Computed values

The reaction HfCp2Me2 → C12H15Hf* + H* (by C-H scission; HfCp2Me2 = bis(cyclopentadienyl)dimethylhafnium) at a full inhibitor layer of bis(dimethylamino)dimethylsilane (bound by SiMe2(NMe2)2 → SiC6H17N2* + ½ H2; 1.9 per nm²), less one molecule per cell, on bare ruthenium(0001) (A = 1.57 nm², P = 10 Pa) was studied in transition-state theory on optB88-vdW//r2SCAN+rVV10 (remark: not checked against measurements; assumes that the H is carried off; with estimated vibrations), where its log10 of net reaction events per site per second at 150 °C, disregarding competing reactions equals 4.1, its log10 of net reaction events per site per second at 250 °C, disregarding competing reactions equals 4.1 and its log10 of net reaction events per site per second at 350 °C, disregarding competing reactions equals 4.0.
Within transition-state theory on r2SCAN+rVV10, the reaction HfCp(OMe)3 → C8H13HfO3* + H* (by C-H scission; HfCp(OMe)3 = (cyclopentadienyl)trimethoxohafnium) on bare copper(111) (A = 0.88 nm², P = 10 Pa) (remark: this method missed its lab check on sticking probabilities; assumes that the H is carried off; crowded by its periodic images) is found to have a log10 of net reaction events per site per second at 150 °C, disregarding competing reactions of 0.0, a log10 of net reaction events per site per second at 250 °C, disregarding competing reactions of -0.6, a log10 of net reaction events per site per second at 350 °C, disregarding competing reactions of -1.1 and a log10 of net reaction events per site per second at 450 °C, disregarding competing reactions of -1.3.
The reaction O-[C3H9Si]* + Ni(dmap)2 → O-Ni(dmap)* + [C3H9Si]dmap (Ni(dmap)2 = bis(1-dimethylamino-2-propoxo)nickel) at a full inhibitor layer of (dimethylamino)trimethylsilane (bound by SiMe3(NMe2) + H* → SiC3H9* + C2H7N; 2.8 per nm²), less one molecule per cell, on a-SiO$_{2}$ (4.1 OH/nm²) (A = 1.45 nm², P = 10 Pa) was studied in transition-state theory on optB88-vdW//r2SCAN+rVV10 (remark: not checked against measurements; its electronic state is in doubt; one patch of a glass that a learned potential made; the slab has a lower form; with estimated vibrations), where its log10 of net reaction events per site per second at 150 °C, disregarding competing reactions equals -26.2, its log10 of net reaction events per site per second at 250 °C, disregarding competing reactions equals -22.2 and its log10 of net reaction events per site per second at 350 °C, disregarding competing reactions equals -19.5.
Within transition-state theory on rev-vdW-DF2//r2SCAN+rVV10, the reaction [C4H6O2]H* + RuO4 → [C4H6O2]ORuO2(OH)* at a full inhibitor layer of butanoic acid (bound by nPrCOOH → C4H7O2* + ½ H2; 5.6 per nm²) on bare (100) face of TiN (A = 1.78 nm², P = 10 Pa) (remark: not checked against measurements; an unconfirmed saddle; each molecule is taken to wait as the bound ion; its electronic state is in doubt; the adsorbed precursor is ionized, so this holds only at about one per cell; the product can fall back, so it assumes a further step that takes 1 s; with estimated vibrations) is found to have a log10 of net reaction events per site per second at 150 °C, disregarding competing reactions of -7.1, a log10 of net reaction events per site per second at 250 °C, disregarding competing reactions of -6.8 and a log10 of net reaction events per site per second at 350 °C, disregarding competing reactions of -7.8.
Within transition-state theory on r2SCAN+rVV10, the reaction SiMe3(NMe2) → SiMe3* + NMe2* (SiMe3(NMe2) = (dimethylamino)trimethylsilane) on bare tantalum(110) (A = 1.23 nm², P = 10 Pa) (remark: this method missed its lab check on sticking probabilities; a higher saddle may lie on the way; an unconfirmed saddle; crowded by its periodic images; the product can fall back, so it assumes a further step that takes 1 s; with estimated vibrations) is found to have a log10 of net reaction events per site per second at 150 °C, disregarding competing reactions of 4.3, a log10 of net reaction events per site per second at 250 °C, disregarding competing reactions of 3.5, a log10 of net reaction events per site per second at 350 °C, disregarding competing reactions of 2.4 and a log10 of net reaction events per site per second at 450 °C, disregarding competing reactions of 1.1.
The reaction Hf(OtBu)4 → Hf(OtBu)3* + OtBu* (Hf(OtBu)4 = tetrakis(tert-butoxo)hafnium) on adsorbate-free amorphous HfO$_{2}$ (A = 1.19 nm², P = 10 Pa) was studied in transition-state theory on r2SCAN+rVV10 (remark: this method missed its lab check on sticking probabilities; crowded by its periodic images; one patch of a glass that a learned potential made; the product can fall back, so it assumes a further step that takes 1 s), where its log10 of net reaction events per site per second at 150 °C, disregarding competing reactions equals 0.8, its log10 of net reaction events per site per second at 250 °C, disregarding competing reactions equals 0.8, its log10 of net reaction events per site per second at 350 °C, disregarding competing reactions equals 0.8 and its log10 of net reaction events per site per second at 450 °C, disregarding competing reactions equals 0.8.
The reaction Hf(NEtMe)4 → Hf(NEtMe)3* + NEtMe* (Hf(NEtMe)4 = tetrakis(ethylmethylamido)hafnium) on Mo(110) surface covered by half a monolayer of oxygen on triply coordinated sites in a (2×1) pattern (A = 1.12 nm², P = 10 Pa) was studied in transition-state theory on optB88-vdW//r2SCAN+rVV10 (remark: r2SCAN+rVV10 missed its lab check on sticking probabilities; a lower path may exist; crowded by its periodic images; the product can fall back, so it assumes a further step that takes 1 s), where its log10 of net reaction events per site per second at 150 °C, disregarding competing reactions equals -1.7, its log10 of net reaction events per site per second at 250 °C, disregarding competing reactions equals -1.5, its log10 of net reaction events per site per second at 350 °C, disregarding competing reactions equals -1.5 and its log10 of net reaction events per site per second at 450 °C, disregarding competing reactions equals -3.6.
The reaction Ru(tmm)(CO)3 → C7H5O3Ru* + H* (by C-H scission, and then H2O leaves to the gas; Ru(tmm)(CO)3 = tricarbonyl(trimethylenemethane)ruthenium) at a full inhibitor layer of butanethiol (bound by BuSH + OH* → C4H9S* + H2O; 5.7 per nm²), less one molecule per cell, on OH-terminated wz-CoO(0001), 5.7 bridge-bonded OH per nm², a model for cobalt's native oxide (A = 1.40 nm², P = 10 Pa) was studied in transition-state theory on HSE06-D3(BJ)//r2SCAN+rVV10 (remark: not checked against measurements; from a constrained structure, not a true saddle; the highest top is that of the by-product's leaving; the true top may be higher; with estimated vibrations), where its log10 of net reaction events per site per second at 150 °C, disregarding competing reactions equals -39.2, its log10 of net reaction events per site per second at 250 °C, disregarding competing reactions equals -31.8 and its log10 of net reaction events per site per second at 350 °C, disregarding competing reactions equals -26.8.
The reaction N-H* + Ru(EtCp)2 → N-Ru(EtCp)* + EtCpH (Ru(EtCp)2 = bis(ethylcyclopentadienyl)ruthenium) at a full inhibitor layer of 1,2-ethanedithiol (bound by ethanedithiol + NH2* → C2H5S2* + NH3; 3.4 per nm²) on amorphous Si3N4 with 4.3 NH2 and 4.3 NH per nm² (1.16 nm² cell, gas at 10 Pa) was studied in transition-state theory on HSE06-D3(BJ)//r2SCAN+rVV10 (remark: not checked against measurements; an unconfirmed saddle; crowded by its periodic images; its edge-sharing tetrahedra may be unusually reactive; one patch of a glass that a learned potential made; the reference layer relaxed to a lower form; the separated products may be too high; the slab has a lower form; with estimated vibrations), where its log10 of net reaction events per site per second at 150 °C, disregarding competing reactions equals -35.5, its log10 of net reaction events per site per second at 250 °C, disregarding competing reactions equals -29.0 and its log10 of net reaction events per site per second at 350 °C, disregarding competing reactions equals -24.5.
The reaction Ru(EtCp)* + H2 → RuH(EtCp)* + H* (with that H on an atom that held the fragment) on amorphous TiO$_{2}$ with adsorbed O-Ru(EtCp)* (OH density 4.1 per nm²) from the reaction of Ru(EtCp)(NC4H4) with O-H* that releases pyrrole (C4H4NH) (A = 1.46 nm², P = 10 Pa) was studied in transition-state theory on HSE06-D3(BJ)//r2SCAN+rVV10 (remark: not checked against measurements; one patch of a glass that a learned potential made; the path runs on past a lower product; the product can fall back, so it assumes a further step that takes 1 s; with estimated vibrations), where its log10 of net reaction events per site per second at 150 °C, disregarding competing reactions equals -20.6, its log10 of net reaction events per site per second at 250 °C, disregarding competing reactions equals -18.6, its log10 of net reaction events per site per second at 350 °C, disregarding competing reactions equals -17.3 and its log10 of net reaction events per site per second at 450 °C, disregarding competing reactions equals -16.3.
Within transition-state theory on HSE06-D3(BJ)//r2SCAN+rVV10, the reaction [C2H5O]* + MoO2Cl2 → Cl* + [C2H5O]MoO2Cl at a full inhibitor layer of ethanol (bound by EtOH + OH* → C2H5O* + H2O; 3.4 per nm²) on amorphous MoO$_{3}$ with 4.1 OH/nm² (model of the native oxide on Mo) (A = 1.46 nm², P = 10 Pa) (remark: not checked against measurements; a structure isn't fully relaxed; from a constrained structure, not a true saddle; one patch of a glass that a learned potential made; with estimated vibrations) is found to have a log10 of net reaction events per site per second at 250 °C, disregarding competing reactions of 3.1, a log10 of net reaction events per site per second at 400 °C, disregarding competing reactions of 2.5 and a log10 of net reaction events per site per second at 550 °C, disregarding competing reactions of 1.9.
Within transition-state theory on r2SCAN+rVV10, the reaction Hf(NMe2)4 → C8H23HfN4* + H* (by C-H scission; Hf(NMe2)4 = tetrakis(dimethylamido)hafnium) at a full inhibitor layer of imidazole (bound by imidazole → C3H3N2* + ½ H2; 6.1 per nm²), less one molecule per cell, on bare W(110) (1.48 nm² cell, gas at 10 Pa) (remark: not checked against measurements; a product has no bond to the surface, and might desorb; assumes that the H is carried off; the inhibitors move aside, over an unknown barrier; with estimated vibrations) is found to have a log10 of net reaction events per site per second at 150 °C, disregarding competing reactions of -12.1, a log10 of net reaction events per site per second at 250 °C, disregarding competing reactions of -11.1 and a log10 of net reaction events per site per second at 350 °C, disregarding competing reactions of -10.4.
The reaction O-[C3H9Si]* + Hf(NMe2)4 → O-Hf(NMe2)3* + [C3H9Si]NMe2 (Hf(NMe2)4 = tetrakis(dimethylamido)hafnium) at a full inhibitor layer of (dimethylamino)trimethylsilane (bound by SiMe3(NMe2) + H* → SiC3H9* + C2H7N; 2.3 per nm²), less one molecule per cell, on hydroxylated rutile SnO$_{2}$ (110) slab with 4.7 terminal OH/nm² and 4.7 bridging OH/nm² (A = 1.29 nm², P = 10 Pa) was studied in transition-state theory on optB88-vdW//r2SCAN+rVV10 (remark: not checked against measurements; from a constrained structure, not a true saddle; other bonds change too; sensitive to the slab's thickness; with estimated vibrations), where its log10 of net reaction events per site per second at 150 °C, disregarding competing reactions equals -26.5, its log10 of net reaction events per site per second at 250 °C, disregarding competing reactions equals -21.8 and its log10 of net reaction events per site per second at 350 °C, disregarding competing reactions equals -19.2.
Within transition-state theory on r2SCAN+rVV10, the reaction Ru(dmbd)(CO)2* + H2 → RuH(CO)2(dmbd·H)* on hydroxylated monoclinic ZrO2(-111), with 4.5 bridging OH per nm², carrying the product of Ru(dmbd)(CO)3 → Ru(dmbd)(CO)2* + CO (A = 1.33 nm², P = 10 Pa) (remark: not checked against measurements; an unconfirmed saddle; the product can fall back, so it assumes a further step that takes 1 s; with estimated vibrations) is found to have a log10 of net reaction events per site per second at 150 °C, disregarding competing reactions of -15.2, a log10 of net reaction events per site per second at 250 °C, disregarding competing reactions of -14.3, a log10 of net reaction events per site per second at 350 °C, disregarding competing reactions of -13.6 and a log10 of net reaction events per site per second at 450 °C, disregarding competing reactions of -13.2.
The reaction HfCp(NMe2)3 → Hf(NMe2)3* + C5H5* (HfCp(NMe2)3 = (cyclopentadienyl)tris(dimethylamido)hafnium) on bare (100) face of TiC (A = 1.21 nm², P = 10 Pa) was studied in transition-state theory on optB88-vdW//r2SCAN+rVV10 (remark: r2SCAN+rVV10 missed its lab check on sticking probabilities; a higher saddle may lie on the way; a structure isn't fully relaxed; the product can fall back, so it assumes a further step that takes 1 s; the saddle covers only part of the step; with estimated vibrations), where its log10 of net reaction events per site per second at 150 °C, disregarding competing reactions equals -8.8, its log10 of net reaction events per site per second at 250 °C, disregarding competing reactions equals -11.0, its log10 of net reaction events per site per second at 350 °C, disregarding competing reactions equals -12.4 and its log10 of net reaction events per site per second at 450 °C, disregarding competing reactions equals -13.4.
Within transition-state theory on rev-vdW-DF2//r2SCAN+rVV10, the reaction O-H* + HfCl4 → O-HfCl3* + HCl at a full inhibitor layer of (dimethylamino)trimethylsilane (bound by SiMe3(NMe2) + H* → SiC3H9* + C2H7N; 3.4 per nm²), less one molecule per cell, on (2×1)-reconstructed Si(100) with each dimer capped by one OH and one H (OH groups all on the same side of the row) (A = 1.18 nm², P = 10 Pa) (remark: not checked against measurements; from a constrained structure, not a true saddle; with estimated vibrations) is found to have a log10 of net reaction events per site per second at 150 °C, disregarding competing reactions of -2.7, a log10 of net reaction events per site per second at 250 °C, disregarding competing reactions of -2.4 and a log10 of net reaction events per site per second at 350 °C, disregarding competing reactions of -2.2.
Within transition-state theory on HSE06-D3(BJ)//r2SCAN+rVV10, the reaction C6H11* + H2 → C6H12 + H* at a full inhibitor layer of 3-hexyne (bound by hexyne + H* → C6H11*; 2.7 per nm²) on W native oxide, modeled as a-WO$_{3}$ with 4.1 OH/nm² (A = 1.46 nm², P = 10 Pa) (remark: r2SCAN+rVV10 missed its lab check on layers' densities and losses; an approximate top, which may be no true saddle; one patch of a glass that a learned potential made; the loss may only thin the layer; with estimated vibrations) is found to have a log10 of net reaction events per site per second at 150 °C, disregarding competing reactions of -28.8, a log10 of net reaction events per site per second at 250 °C, disregarding competing reactions of -22.6, a log10 of net reaction events per site per second at 350 °C, disregarding competing reactions of -18.4 and a log10 of net reaction events per site per second at 450 °C, disregarding competing reactions of -15.3.
Within transition-state theory on rev-vdW-DF2//r2SCAN+rVV10, the reaction Ru(EtCp)2 → Ru(EtCp)* + EtCp* (Ru(EtCp)2 = bis(ethylcyclopentadienyl)ruthenium) at a full inhibitor layer of aniline (bound by aniline → aniline*; 1.3 per nm²), less one molecule per cell, on bare Ir(111) (1.59 nm² cell, gas at 10 Pa) (remark: not checked against measurements; from a constrained structure, not a true saddle; with estimated vibrations) is found to have a log10 of net reaction events per site per second at 150 °C, disregarding competing reactions of 4.2, a log10 of net reaction events per site per second at 250 °C, disregarding competing reactions of 4.1 and a log10 of net reaction events per site per second at 350 °C, disregarding competing reactions of 4.1.
The reaction MoOCl3* + H2 → MoHOCl2* + HCl on amorphous Ta$_{2}$O$_{5}$ with 4.7 OH per nm², carrying the product of O-H* + MoOCl$_{4}$ → O-MoOCl$_{3}$* + HCl (A = 1.27 nm², P = 10 Pa) was studied in transition-state theory on HSE06-D3(BJ)//r2SCAN+rVV10 (remark: not checked against measurements; a lower path may exist; one patch of a glass that a learned potential made; the precursor's own reaction is doubtful; the slab has a lower form), where its log10 of net reaction events per site per second at 150 °C, disregarding competing reactions equals -9.4, its log10 of net reaction events per site per second at 250 °C, disregarding competing reactions equals -7.1, its log10 of net reaction events per site per second at 350 °C, disregarding competing reactions equals -5.6 and its log10 of net reaction events per site per second at 450 °C, disregarding competing reactions equals -4.5.